## lanthanum zirconium boride (LaZrB4) in P6/mmm, no. 191
PBEsol results
B_0: 182 GPa

## beryllium mercury sulfide (BeHgS2) in Pmc21, no. 26
PET-OMAD-S (machine-learned potential) results
B_0: 73 GPa

## GaAl2B2N5 in R3m
PBEsol results
B_0: 236 GPa

## YSn3As4 in Pm-3m
PBEsol results
B_0: 75 GPa

## scandium indium yttrium nitride (Sc4InYN6) in C2/m, no. 12
PET-OMat-S (machine-learned potential) results
B_0: 178 GPa

## V-Rh-Ga compound VRhGa in I4mm, no. 107
PBEsol results
B_0: 204 GPa

## iron cobalt palladium nitride (FeCo2PdN) in P4/mmm, no. 123
MACE-MPA-0 (machine-learned potential) results
B_0: 185 GPa

## IrZn2Ge in P63/mmc
SevenNet-l3i5 (machine-learned potential) results
B_0: 119 GPa